Task: estimate the r²SCAN result for Al in dilute solid solution in Zr4CuP [P4/mcc] (remark: it replaces P; with a chemical potential of -3.6 eV for the replaced atom).
Answer: heat of solution ΔH_sol from the pure element -1.61 eV